NbO2F (No. 28) | r²SCAN+D4 | magnetization M: 0.00 μB per atom
CaI2 (No. 164) | DFT-HSE06 | computed band gap: 4.55 eV; vs measured: band gap = 6.0 eV
LuNbO4 (P4/nbm) | r²SCAN+U | ρ_calc: 7.86 g/cm³ | energy relative to the most stable decomposition products: 12 meV/atom
VO (P-6m2) | r²SCAN+U | ρ_calc: 5.52 g/cm³ | energy relative to the most stable decomposition products: 53 meV/atom; vs measured: VO (Fm-3m): density = 5.76 g/cm³ (288 to 298 K)